Simulation summary

When the transition state of the gas-phase oxidative addition Rh(Me-amd)(CO)2 + SiH4 → RhH(Me-amd)(SiH3)(CO)2 (singlet path; Me-amd: N,N'-dimethylacetamidinate) is calculated with ωB97X-D3(BJ), the length of the breaking Si–H bond is 1.64 Å, the Mayer bond order (MBO) of the Si–H bond being broken is 0.61, the incipient Rh–Si bond distance is 2.58 Å, the Mayer bond order of the forming Rh-Si bond is 0.45, the incipient Rh–H bond distance is 1.71 Å and the Mayer bond order of the forming Rh-H bond is 0.38.

We ran HSE06 ΔSCF on r2SCAN+rVV10 geometries on a Si atom (bonded to 2 N and 2 C) of intact adsorbed SiMe2(NMe2)2 on amorphous HfO2 surface at a coverage of 6.7 OH per nm² (adsorbate coverage of 0.84 per nm²) (remark: its lab check passed, but had no case like this; one small patch, and a learned potential made the glass) and found that its Si 2p3/2 core-electron binding energy (CEBE) from the adsorbate-free substrate's vacuum level on a scale anchored to one measured line is 105.62 eV.

We ran rev-vdW-DF2//r2SCAN+rVV10 on the reaction H* + H* → H2(g) (recombinative desorption) at neighbouring atoms of two dimers in one row (Si-H and Si-H) on otherwise uncovered Si(001)-2×1 surface, one C atom buried just below the reacting site (2.36 nm² surface cell) (remark: r2SCAN+rVV10 missed its lab check on barriers; a bare dimer is flat rather than buckled in some state; a state with two lone dangling bonds may have a lower, spin-polarized form) and found that its ΔE‡ is 2.48 eV and its E_a,rev (from adsorbed products) is 0.45 eV.

We ran r2SCAN+rVV10 on a slab model of the tetragonal ZrO2 (101) surface (P42/nmc, free-standing, 5 cation layers) ((a, b, c) = (3.6, 3.6, 5.2) Å for indexing, 2:1 Cl-for-O exchange on both faces, 1 O replaced per face per 45 Å² cell) (remark: not checked against measurements) and found that its mean Cl–cation distance for Cl atoms bonded to 1 cation at the surface is 2.41 Å, its avg. Bader charge of surface Cl (1-fold cation-coordinated) is -0.63 e, its average surface M–Cl_3c bond length is 2.79 Å, its average Bader charge on surface Cl atoms bonded to 3 cations is -0.70 e, its average surface M–O_3c bond length is 2.15 Å and its average Bader charge on surface O atoms bonded to 3 cations is -1.33 e.